First-principles data

When Cu_5 adsorbed on NH-for-N substituted TiN(111) (the next N layer fully replaced by NH) (unreacted with the surface) is calculated with DFT (PBEsol) (remark: the same calculation in r2SCAN+rVV10 missed its lab check; a lower flat form between the capping groups may have been missed; an idealized termination), the energy of the heaped or upright form less the flat-lying form is -1.84 eV.